Calculated properties

compound  space group  case  functional  remark  result
IrCaSi<sub>3</sub>  I4mm, No. 107  structure optimized with r2SCAN  hybrid DFT (HSE06)  -  ballistic conductance per unit area across the (001) plane 0.499 ×10¹⁵ S/m²; ballistic conductance per unit area across the (100) plane 0.431 ×10¹⁵ S/m²; ballistic conductance per unit area across the (110) plane 0.445 ×10¹⁵ S/m²; ballistic conductance per unit area across the (101) plane 0.456 ×10¹⁵ S/m²; ballistic conductance per unit area across the (111) plane 0.448 ×10¹⁵ S/m²
Ga-O bond breaking by H<sub>2</sub>O<sub>2</sub>(aq), without O-O scission, in Ga<sub>2</sub>O<sub>3</sub> modeled as a Ga(OH)F(H<sub>2</sub>O)-OGa(OH)<sub>2</sub>(H<sub>2</sub>O) cluster  -  3 additional explicit waters, etchant concentration 1 mol/L, via initial coordination of the entering group to the metal  PBE0-D3(BJ)/SMD//B3LYP-D4  this method missed its lab check; includes the metal's uptake of water; the metal may hold too few waters; forms with a further bridge, which can be much lower, were left out  ΔG(separated reactants → reactant complex) at 25 °C -4.5 kJ mol⁻¹; first transition-state free energy referenced to the reactants at infinite separation (gallium–oxygen bond formation, 25 °C) 8.9 kJ mol⁻¹; Gibbs free energy of the intermediate (bond intact, new non-water ligand on the metal) relative to the separated reactants at 25 °C 2.8 kJ mol⁻¹; ΔG‡(TS2) with respect to the separated reactants for Ga–O bond scission at 25 °C 41.4 kJ mol⁻¹; ΔG of the product complex vs. separated reactants (25 °C) 4.2 kJ mol⁻¹
cyclo[C(CH<sub>2</sub>CH<sub>3</sub>)(SiCl<sub>3</sub>)CHCHCHCH]* → EtCp* + SiCl<sub>3</sub>* on Ni/Si-terminated NiSi(111)  -  -  r2SCAN+rVV10//rev-vdW-DF2  not checked against measurements  ΔE<sub>rxn</sub> (species adsorbed separately) -1.30 eV
substrate-free film of 16 cation layers cut parallel to (11-20) from a wurtzite-type AlN crystal (P63mc)  -  unpassivated  PBEsol on r2SCAN+rVV10 geometries  not checked against measurements  surface formation energy (mean of both faces) 2.44 J m-2; relative energy (bulk P63mc wurtzite taken as zero) 254.4 meV per cation; absolute value of the vacuum-level discontinuity across the film 0.00 eV
reactant complex of the gas-phase insertion Si(CH3)3(N(CH3)2) + SiH2 → CH3N(CH3)Si(CH3)2SiH2CH3  -  spin multiplicity 1  PW6B95-D3(BJ)//ωB97X-D3(BJ)  not checked against measurements  enthalpy minus the summed enthalpies of the isolated reactants, all at 298 K -136.3 kJ mol⁻¹
Cu(111) with an adatom  -  reaction Cu* + Htfac(g) → Cu(tfac)(g) + 0.5 H2(g) (tfac = trifluoroacetylacetonate) at the added Cu atom (originally bonded to 3 Cu), 1.37 nm² cell  rev-vdW-DF2//r2SCAN+rVV10  not checked against measurements  net reaction energy per atom removed 1.36 eV
Si DB with N_2O backbonding near the Si<sub>4</sub>O<sub>5</sub>N<sub>2</sub>/Si(001) interface  -  1.9 Å into the amorphous Si4O5N2 from interface 1, total charge 0, reaction: Si-H + HCl → Si-Cl + H2  r2SCAN+rVV10  one path at one site in one model; not checked against measurements  barrier for the forward reaction 1.76 eV; backward barrier 2.06 eV; ΔE = E<sub>final</sub> − E<sub>initial</sub> -0.30 eV
amorphous InGaZnO4 of low density (4.75 g/cm³)  -  Zn atom (bonded to 4 O; 3.06 Å from the defect) at an O vacancy holding one H (charge -1; as H on metal; the missing O was bonded to 1 In, 1 Ga and 1 Zn; nearest metals In at 2.0 Å, Zn at 2.0 Å, Ga at 2.0 Å, Ga at 3.0 Å and Zn at 3.7 Å)  DFT (r2SCAN)  not checked against measurements; a learned potential made the glass; it may ionize in a larger cell; metals trap two of the electrons, and in HSE06 such forms are almost never as stable as charge +1; without the cell's charged background, about 0.2 eV higher per unit of positive charge; with the core hole its sign may differ  initial-state Zn 1s core-level binding energy shift relative to the Zn average in the defect-free film 0.06 eV; initial-state ΔBE(Zn 1s) vs. the same atom without the defect 0.00 eV
amorphous Al2O3  -  reaction Al-O + H2 → Al-H + H-O of one molecule with one Al-O bond, at one 1.79 Å bond picked as typical, with the attacked Al bonded to 5 O, and the leaving O to 3 Al at angles of 121° and 129° to the bond, before the molecule comes  r2SCAN+rVV10  a learned potential made the glass  net charge on the attacked Al by Bader partitioning 2.50 e; q<sub>Bader</sub>(leaving O) -1.66 e
dried amorphous SiO<sub>2</sub> with 1.4 × 10¹⁴ free OH/cm² and strained, exposed surface Si  -  MoCl5 adsorbed, 10 Pa gas pressure, 1.45 nm² cell  transition-state theory on r2SCAN+rVV10  not checked against measurements; one patch of a glass that a learned potential made; the slab has a lower form  common logarithm of the fraction of sites occupied by the intact molecule at equilibrium at 250 °C, disregarding reactions -5.9
ScCoB4  Pbam  r2SCAN structure, axes c < a < b  r2SCAN + Boltzmann transport with a constant mean free path  this method missed its lab check; the mean Hall coefficient's sign depends on the scattering that is assumed; the bands' parts of the mean Hall coefficient nearly cancel, so unequal scattering could change even its sign  ordinary low-field Hall coefficient R<sub>H</sub> for B ∥ a at 295 K (negative for electrons) -0.785 ×10⁻¹⁰ m³/C; ordinary R<sub>H</sub> (B ∥ b, B → 0, 295 K) 3.09 ×10⁻¹⁰ m³/C; low-field ordinary R<sub>H</sub> (295 K, H ∥ c) -4.39 ×10⁻¹⁰ m³/C; ordinary Hall effect (OHE) coefficient averaged over orientations at 295 K (weak field, negative for electrons) -0.697 ×10⁻¹⁰ m³/C
non-crystalline In-Zn oxide of metal composition In:Zn = 1:3  -  In atom (with a share of the trapped electrons; neighbours O at 2.16, 2.20, 2.27, 2.36 and 2.44 Å; nearest metal Zn at 3.07 Å; 1.9 Å from the defect) at an O vacancy (charge 0; the missing O was bonded to 2 In and 1 Zn; nearest metals Zn at 1.6 Å, In at 1.9 Å, In at 2.3 Å, Zn at 2.7 Å and Zn at 3.1 Å)  HSE06 on r2SCAN geometries  such values missed their lab check, which had only other elements; a learned potential made the glass; it may ionize in a larger cell  indium-115 quadrupolar coupling C_Q 224 MHz; quadrupolar asymmetry parameter η<sub>Q</sub> 0.56